Calculated properties

HSE06 on r2SCAN geometries gives an In atom (neighbours O at 2.00, 2.05 and 2.15 Å; nearest metal Zn at 3.01 Å; 1.62 Å from the defect) with the most spin in its sphere at an O vacancy (charge +1; the missing O was bonded to 1 In and 3 Zn; nearest metals In at 1.6 Å, Zn at 1.9 Å, Zn at 2.3 Å, Zn at 2.4 Å and Ga at 3.6 Å) in amorphous InGaZnO4 (cooled at 270 K/ps) (remark: not checked against measurements; a learned potential made the glass; this method's Ga and In couplings were 30 to 70% too small in two measured radicals; the isotropic part lacks core polarization; this form is never the stable one in HSE06) an isotropic hyperfine interaction with the indium-115 nucleus of 2283 MHz, a smallest-magnitude principal value of the ¹¹⁵In hyperfine tensor of 2191 MHz, a principal ¹¹⁵In hyperfine coupling constant of intermediate magnitude of 2192 MHz and a largest-magnitude eigenvalue of the In-115 hyperfine matrix of 2466 MHz.
LAK on r2SCAN geometries gives an In atom (neighbours O at 2.12, 2.16, 2.20, 2.27 and 2.45 Å; nearest metal Ga at 3.15 Å; 2.01 Å from the defect) with the most spin in its sphere at an O vacancy (charge +1; the missing O was bonded to 2 In and 2 Ga; nearest metals In at 2.0 Å, In at 2.4 Å, Ga at 2.4 Å, Ga at 2.7 Å and Zn at 3.1 Å) in amorphous In-Ga-Zn oxide (In:Ga:Zn = 2:3:1) (remark: not checked against measurements; a learned potential made the glass; it may ionize in a larger cell; the isotropic part lacks core polarization; this form is never the stable one in HSE06) an isotropic hyperfine interaction with the indium-115 nucleus of 3102 MHz, a smallest-magnitude principal value of the ¹¹⁵In hyperfine tensor of 3029 MHz, a principal ¹¹⁵In hyperfine coupling constant of intermediate magnitude of 3033 MHz and a largest-magnitude eigenvalue of the In-115 hyperfine matrix of 3245 MHz.
r²SCAN predicts that an In atom (neighbours O at 2.14, 2.14, 2.17, 2.18 and 2.23 Å; nearest metal Zn at 2.88 Å; 4.31 Å from the defect) at an O vacancy holding one H (charge 0; as H on metal; the missing O was bonded to 2 In, 1 Ga and 1 Zn; nearest metals In at 1.7 Å, Zn at 1.9 Å, Ga at 2.5 Å, In at 2.7 Å and Zn at 3.9 Å) in a-In–Ga–Zn–O with cation ratio In:Ga:Zn = 1:2:1 (remark: not checked against measurements; a learned potential made the glass; this method's Ga and In couplings were 30 to 70% too small in two measured radicals; the isotropic part lacks core polarization; this form is never the stable one in HSE06) has an isotropic hyperfine interaction with the indium-115 nucleus of 98.5 MHz, a smallest-magnitude principal value of the ¹¹⁵In hyperfine tensor of 98.1 MHz, a principal ¹¹⁵In hyperfine coupling constant of intermediate magnitude of 98.4 MHz and a largest-magnitude eigenvalue of the In-115 hyperfine matrix of 99.0 MHz.
LAK on r2SCAN geometries gives an In atom (neighbours O at 2.09, 2.13, 2.17, 2.18, 2.21 and 2.55 Å; nearest metal In at 3.13 Å; 5.32 Å from the defect) at an O vacancy (charge +1; the missing O was bonded to 4 In; nearest metals In at 2.1 Å, In at 2.2 Å, In at 2.5 Å, In at 2.6 Å and In at 3.6 Å) in a-In–Ga–Zn–O with cation ratio In:Ga:Zn = 3:1:1 (remark: not checked against measurements; a learned potential made the glass; the structure isn't a minimum in HSE06; the isotropic part lacks core polarization; this form is never the stable one in HSE06) an isotropic hyperfine interaction with the indium-115 nucleus of 46.4 MHz, a smallest-magnitude principal value of the ¹¹⁵In hyperfine tensor of 44.8 MHz, a principal ¹¹⁵In hyperfine coupling constant of intermediate magnitude of 45.0 MHz and a largest-magnitude eigenvalue of the In-115 hyperfine matrix of 49.4 MHz.